Compound, Space group, Method, Result
Mg14CoMnO16, P4/mmm, r²SCAN+U shifted to the HSE06 gap, ordinary-ray index of refraction at a wavelength of 589 nm 1.74; nc(589 nm) 1.75
CHfOZr, "R3m, no. 160", r2SCAN, Hf 5d PDOS at EF (states/eV/Hf atom) 0.32; Zr 4d PDOS at EF (states/eV/Zr atom) 0.49; C 2p PDOS at EF (states/eV/C atom) 0.058; O 2p PDOS at EF (states/eV/O atom) 0.072